Al3 Hf1 Ir2 Ni1 Ti2 in Amm2 / DFT-r2SCAN / shear modulus 94.1 GPa / Young's modulus 240 GPa / Poisson ratio 0.28 / density 9.63 g/cm³ / hydrostatic bulk modulus 180 GPa / universal anisotropy index 0.12
Al1 Ba1 Ni1 in P2₁3 / DFT-r2SCAN / elastic constant (C11) 60.9 GPa / elastic constant (C12) 38.6 GPa / elastic constant (C44) 11.0 GPa
Ag3 La2 Pt1 in Pmm2 / DFT-r2SCAN / theoretical band gap 0.00 eV
Ag2 Cl6 Rb1 Y1 in R3 / r²SCAN+rVV10 / nearest neighbours (Y–Cl) 2.64 Å / nearest neighbours (Ag–Cl) 2.70 Å / nearest neighbours (Rb–Cl) 3.15 Å
Y2NiIrGa4 in Amm2 / DFT-r2SCAN / nearest neighbours (Ni–Ga) 2.48 Å / nearest neighbours (Ir–Ga) 2.57 Å / nearest neighbours (Y–Ni) 2.88 Å / nearest neighbours (Y–Ir) 2.90 Å
C₁₀H₂₀N₂O₈ in Pc / r²SCAN+rVV10 shifted to the HSE06 gap / refractive index at long wavelengths 1.59 / electronic permittivity 2.52 / refractive index at 589 nm 1.60 / birefringence at long wavelengths 0.072 / birefringence at 589 nm 0.076 / Abbe number 68
La1 Pt2 Zn3 in C2/m / DFT-r2SCAN / interband ε2 (0.5 eV) 78 / interband ε2 (0.75 eV) 53 / interband ε2 (1 eV) 41 / interband ε2 (1.25 eV) 35 / interband ε2 (1.5 eV) 28 / interband ε2 (2 eV) 16
Cs1 Pd1 Se1 in C2/m / r²SCAN+rVV10 / states at the Fermi level per eV per atom of its element (Pd 4d) 0.31 / states at the Fermi level per eV per atom of its element (Se 4p) 0.34